Crystal	System	Method	Remark	Defect level for the vertical transition from charge -1 to 0, measured from the silicon valence band edge [eV]	Structural relaxation energy after vertical charging, q = -1 to q = 0 [eV]	ΔQ between the relaxed geometries of charge states 0 and -1 [amu^½ Å]
interstitial H near the interface of SiO2 on Si(001) under 1.5% biaxial tension	8.2 Å from interface 1 into the Si, q = +1: bonded to 2 Si, q = -1: bonded to 1 Si	HSE	one site in one model; a metastable level; this method missed its lab check; includes rebonding	0.24	0.43	4.9